Calculated properties

Bi at the Te position (Bi_Te) (next to 1 Cd and 3 Zn) in ordered Cd₀.₅Zn₀.₅S₀.₇₅Te₀.₂₅ [P3m1] (1 in 6) was studied in hybrid DFT (HSE06) (remark: doubtful: it includes the strain energy of another functional's geometry), where its substitution energy equals 2.11 eV.